Calculated properties

Within revPBE, HfTiTa2Si8 [Cm, monoclinic] (remark: doubtful: it includes the strain energy of another functional's geometry) is found to have an energy of mixing from TiTaSi4 and HfTaSi4 in the C2/m structure of 1.800 meV/atom.